Ni substituting for Pd in LaPd2F8 in C2/m (1 in 6) was studied in PBEsol (remark: doubtful: the cells may be in different spin or electronic states, so their differences needn't come from the stated change), where its electronic DOS in a window of about ±0.4 eV centered on the Fermi energy equals 0.282 states/eV per atom.
Cd substituting for Mg in MgScRh4 in F-43m (1 in 4) was studied in r2SCAN+rVV10, where its electronic DOS in a window of about ±0.4 eV centered on the Fermi energy equals 0.835 states/eV per atom.
Within r2SCAN, iridium replacing ruthenium in RuCo2NiAl4 in C2, monoclinic (1 in 4) (remark: doubtful: the cells may be in different spin or electronic states, so their differences needn't come from the stated change) is found to have an average nearest-neighbor distance at the 14-coordinate dopant site of 2.684 Å and a lattice volume change on a per-atom basis of -0.107 %.
Within optB88-vdW, the (10-11) surface of PtCu6 in R-3m, rhombohedral (6.9 Å film) (remark: doubtful: it includes the strain energy of another functional's geometry) is found to have a surface energy γ of 1.64 J m-2.
Within r2SCAN+D3(BJ), PdSnS4 in P-1, triclinic is found to have a volume of 20.5 Å3/atom.
CsRbPdH2 in Cmcm, orthorhombic was studied in LDA, where its effective mass of electrons equals 0.34 m₀.
Within r2SCAN, In3Ga2Al3As8 in Cm, monoclinic is found to have a unit-cell edge length a of 7.141 Å, a unit-cell parameter b of 4.123 Å and a cell parameter along the c axis of 27.13 Å.
A two-dimensional crystal of WMoSTe3 in P2_1/m, monoclinic (1 layer) was studied in LDA (remark: doubtful), where its ionisation energy equals 5.50 eV.
Within LDA, Hf3Se2Te4 in P3m1 (remark: doubtful) is found to have an electronic DOS in a window of about ±0.4 eV centered on the Fermi energy of 0.239 states/eV per atom.
Within DD-PBE0, a neutral O vacancy in NbOCl2Br in C2 (30-atom cell) is found to have a theoretical largest energy gap near the Fermi level of 1.719 eV, a theoretical highest occupied to lowest unoccupied eigenvalue gap of 1.061 eV, a total magnetic moment per cell of 2 Bohr magnetons and a highest spin moment of any atom of 0.434 Bohr magnetons.
Within PBEsol, Zr substituting for Ti in Ti2RuAu in P4/mmm (1 in 16) is found to have a substitution energy E_sub of 0.09 eV.
The (001) surface of V4AlSe8 in F-43m, cubic (5.0 Å film) was studied in r2SCAN, where its spin polarization P close to the Fermi level equals 100 % and its highest spin moment of any atom equals 1.798 Bohr magnetons.
Within r2SCAN+rVV10, a neutral vacant lanthanum site in LaScFe2O6 in R3, rhombohedral (40-atom cell) is found to have a theoretical highest occupied to lowest unoccupied eigenvalue gap of 0.000 eV.
Within HSE06, the (10-10) surface of CaPd2Sn in P6_3/mmc, hexagonal (3.9 Å film) (remark: doubtful: it includes the strain energy of another functional's geometry) is found to have a surface energy γ of 1.19 J m-2.
BaSrNiSbO6 in F-43m, cubic was studied in SCAN, where its formation energy per atom equals -2.17 eV per atom.
Experiment gives GaAs (F-43m) an ionisation energy of 5.54 eV ((100) face, average over various surface reconstructions). The (100) surface of GaAs in P4_2/mnm, tetragonal (10.4 Å film) was studied in LDA, where its ionisation energy equals 5.09 eV.
A neutral vacant silicon site in LaAu6Si2 in P4/mmm, tetragonal (36-atom cell, from the pure elements) was studied in BEEF-vdW (remark: doubtful: it includes the strain energy of another functional's geometry), where its E_f equals 0.67 eV.
Within AM05, a neutral vacant indium site in NiAgIn4 in P4/mmm, tetragonal (24-atom cell) is found to have an electronic DOS in a window of about ±0.4 eV centered on the Fermi energy of 0.434 states/eV per atom.
The (001) surface of Ti2Au in I4/mmm, tetragonal (16.7 Å film) was studied in PBEsol, where its theoretical VBM–CBM gap equals 0.00 eV.
Ba2SrIn2As3P in Cm, monoclinic was studied in HSE06, where its volume equals 29.7 Å3/atom.
Al substituting for Si (site 1 of 3) in PtNi2Si3 in R3m (1 in 12) was studied in HISS, where its electronic DOS in a window of about ±0.4 eV centered on the Fermi energy equals 0.288 states/eV per atom.
A neutral vacant copper site (site 1 of 2) in TaRhCu2 in I-4m2, tetragonal (36-atom cell) was studied in r2SCAN, where its mean outward relaxation of the nearest neighbours around the defect equals -0.033 Å and its displacement d_max of the most displaced host atom equals 0.107 Å.
Within PBEsol, a neutral vacant calcium site in CaB2NbO6 in R-3, rhombohedral (40-atom cell) is found to have an electronic DOS in a window of about ±0.4 eV centered on the Fermi energy of 0.510 states/eV per atom.
RuPdGa2 in Fm-3m, cubic was studied in LDA (remark: doubtful: it includes the strain energy of another functional's geometry), where its formation energy per atom equals -0.48 eV per atom.